PBE run on TiIrO4 (Cmmm) finished: density of electronic states g(E) within roughly 0.2 eV on either side of the Fermi level = 0.349 states/eV per atom
PBE run on hexagonal Zn3SSe2(10-10) (P63mc, #186), 6.9 Å thick film finished: ionization potential = 5.7 eV